orthorhombic Ta6V2Pd [Immm, No. 71] (+1.5% uniaxial strain along [010], other dimensions held) was studied in r2SCAN+SOC, where its density of states within about 0.2 eV of the Fermi level equals 0.890 states/eV per atom.
rhombohedral La2NiCdO6 [R-3, No. 148] (on the lattice of La2NiZnO6) was studied in HSE, where its calculated smallest direct gap equals 3.029 eV.